{"compound": "monoclinic Fe₂CoGe", "space_group": "C2/m", "method": "HSE12s", "mean atomic volume [A^3/atom]": 14}